crystal	space group	method	aggregate shear-wave velocity V_S [km/s]	Debye temperature from elastic constants [K]
monoclinic Cr2Ag2SbS6	C2/m	DFT-PBEsol	1.820	218.7